{"formula": "AlRe2Ta", "sg": "Fm-3m", "xc": "r2SCAN", "magnetization M [Bohr magnetons per atom]": 0.0}
{"formula": "MnPd7", "sg": "Fm-3m", "xc": "r2SCAN", "magnetization M [Bohr magnetons per atom]": 0.8}
{"formula": "K4W2OCl10", "sg": "I4/mmm", "xc": "r2SCAN+rVV10", "magnetization M [Bohr magnetons per atom]": 0.0}
{"formula": "LuB3O6", "sg": "P63", "xc": "PBE", "magnetization M [Bohr magnetons per atom]": 0.0}
{"formula": "MgHf2Pd2", "sg": "P4/mbm", "xc": "PBE", "magnetization M [Bohr magnetons per atom]": 0.0}
{"formula": "As2BaNiRu", "sg": "P4/nmm", "xc": "r2SCAN", "magnetization M [Bohr magnetons per atom]": 0.0}
{"formula": "I7Tl", "sg": "P21/m", "xc": "r2SCAN+rVV10", "magnetization M [Bohr magnetons per atom]": 0.0}
{"formula": "Co2Cu3Gd", "sg": "P6/mmm", "measured": "Co2Cu3Gd (phase not stated): saturation moment per atom 0.733 μB (4.2 K)", "xc": "r2SCAN", "magnetization M [Bohr magnetons per atom]": 0.8}
{"formula": "Ba4P4Ti", "sg": "P-43n", "xc": "r2SCAN", "magnetization M [Bohr magnetons per atom]": 0.0}
{"formula": "GaO6OsSr2", "sg": "P4/mmm", "xc": "r2SCAN", "magnetization M [Bohr magnetons per atom]": 0.0}
{"formula": "BaRh2Zn", "sg": "R-3m", "xc": "r2SCAN", "magnetization M [Bohr magnetons per atom]": 0.0}
{"formula": "LaLi12Mg16", "sg": "I-43m", "xc": "r2SCAN", "magnetization M [Bohr magnetons per atom]": 0.0}